Mo(C2H5)Br3* + H* → MoBr3* + C2H6* on Mo(110) / RPBE//rev-vdW-DF2 (remark: a reactant or product has no intact minimum; further bonds break past the saddle) / activation barrier from the separately adsorbed reactants: 0.88 eV
surface reaction NH_ads + O_ads → OH_ads + N_ads on Ir(111) / r2SCAN+rVV10//rev-vdW-DF2 (remark: the same calculation in rev-vdW-DF2 missed its lab check) / activation barrier from the separately adsorbed reactants: 1.64 eV
the reaction Ru(EtCp)(dmpd)* + H* → Ru(dmpd)* + EtCpH* on Ru(10-15), EtCpH: 1-ethylcyclopentadiene, dmpd: 2,4-dimethylpentadienyl / r2SCAN+rVV10//rev-vdW-DF2 (remark: the same calculation in rev-vdW-DF2 missed its lab check; the path may rise further; the barrier may be far too high, as the path may not begin at the reactant's lowest pose; only an estimate, as no saddle converged) / activation barrier from the separately adsorbed reactants: 1.96 eV
cyclo[CCCH2CHCCHCHCH2]* + O* → cyclo[CCCH2CHCCCHCH2]* + OH* on Rh(211) / rev-vdW-DF2 (remark: this method missed its lab check) / activation barrier from the separately adsorbed reactants: 1.22 eV